Compound	Space group	Case	Theory	Remark	Smallest-magnitude principal value of the ²⁷Al hyperfine tensor [MHz]	Aluminum-27 A-tensor principal value ranked second by magnitude [MHz]	Largest-magnitude principal value of the ²⁷Al hyperfine tensor [MHz]
wurtzite AlN	-	B–Ca complex (B(Al)–Ca(Al)), charge +1, spin 1, about C1 symmetry, nucleus: Al with 4 N at 1.83 to 1.91 Å, 1.91 Å from the atom with the most spin	HSE06	the isotropic part lacks core polarization	-11.4	-13.3	-13.9
α-Al2O3	-	Mo replacing Al (Mo(Al)), charge +1, spin 1, about C1 symmetry, nucleus: Al with 6 O at 1.85 to 1.97 Å, 3.29 Å from the atom with the most spin	HSE06	the isotropic part lacks core polarization	6.65	6.86	9.38
alpha-quartz GeO2	P3121	Al–P complex (Al(Ge)–P(Ge)), charge +1, spin 1/2, about C1 symmetry, nucleus: Al with 4 O at 1.69 to 1.85 Å, part of the defect, 1.85 Å from the atom with the most spin	HSE06	HSE06, which gave the structure, may spread the hole too far; the isotropic part lacks core polarization	-25.1	-27.6	-28.4
monoclinic HfO2	P21/c	Al on Hf's site next to interstitial Cu, charge +1, spin 1/2, about C1 symmetry, nucleus: Al with 5 O at 1.79 to 2.13 Å and 1 Cu at 2.49 Å, part of the defect, 2.49 Å from the atom with the most spin	HSE06	the isotropic part lacks core polarization	-4.14	-6.31	-6.47
alpha-quartz SiO2	P3221	Al–Sn complex (Al(Si)–Sn(Si)), charge 0, spin 1/2, about C1 symmetry, nucleus: Al with 4 O at 1.69 to 1.82 Å, part of the defect, 1.82 Å from the atom with the most spin	HSE06	HSE06, which gave the structure, may spread the hole too far; the isotropic part lacks core polarization	-24.5	-26.8	-27.0
HfSiO4	I41/amd	Al on Si's site next to Ti on Hf's site, charge 0, spin 1/2, about Cs symmetry, nucleus: Al with 4 O at 1.70 to 1.83 Å, part of the defect, 1.83 Å from the atom with the most spin	HSE06	the isotropic part lacks core polarization	-18.2	-22.3	-22.9